Computed values

compound	system	method	remark	closest nitrogen–oxygen distance, charge state +3 [Å]	closest nitrogen–oxygen distance, charge state 0 [Å]	closest nitrogen–oxygen distance, charge state -1 [Å]	closest nitrogen–niobium distance, charge state -3 [Å]
zeta-Nb2O5	interstitial N (N(i))	DD-RSH-CAM	this charge state isn't settled	1.23	1.26	1.28	2.11